Calculated properties

In2Ga2P3As [Pm], neutral As-on-P antisite (site 2 of 6), 32-atom cell, from the pure elements
functional: DFT (PBEsol)
E_form: 0.1 eV

Mo3VS6Se2 [Pm], neutral Se-on-S antisite (site 2 of 6), 24-atom cell
functional: DFT-LDA
density of electronic states g(E) within roughly 0.4 eV on either side of the Fermi level: 0.332 states/eV per atom